Calculated properties

Compound & Symmetry & Method & Result \\
\hline
ordered Mg$_{0.5}$Zn$_{1.5}$Rh & P2$_{1}$/m & DFT-r2SCAN & hyperbolic bandwidth 0.00 eV; mean ε2 over 800–2500 nm (interband only, no Drude term) 30 \\
TlInGa$_{2}$Br$_{8}$ & I$\bar{4}$m2 & r2SCAN+rVV10 & Ga–Br nearest-neighbor distance 2.34 Å; In–Br nearest-neighbor distance 3.29 Å; Tl–Br nearest-neighbor distance 3.30 Å \\
CsP15 & P-1 & DFT-HSE06 & computed lowest direct bandgap 2.14 eV; computed fundamental gap including spin–orbit effects 2.01 eV \\
CaLaBiTe & R3m & r2SCAN+rVV10 & La quadrupolar coupling constant C$_{Q}$ (absolute value) 4.79 MHz; highest La NQR frequency 1.03 MHz; principal EFG component V$_{zz}$ at the Bi site 6.34 ×10²¹ V/m²; EFG asymmetry parameter η at the Bi site 0.00; Bi quadrupolar coupling constant C$_{Q}$ (absolute value) 64.7 MHz; highest Bi NQR frequency 10.8 MHz \\